low-density non-crystalline InGaZnO<sub>4</sub> (mass density 5.24 g/cm³), Ga atom (bonded to 4 O; 3.27 Å from the defect) at an O vacancy (charge 0; the missing O was bonded to 1 In, 1 Ga and 1 Zn; nearest metals Zn at 1.7 Å, In at 1.7 Å, Ga at 2.8 Å, In at 3.1 Å and Ga at 3.3 Å); r²SCAN (remark: such values missed their lab check; a learned potential made the glass); nuclear quadrupole coupling constant C_Q of ⁷¹Ga: 18.8 MHz; η<sub>Q</sub>: 0.85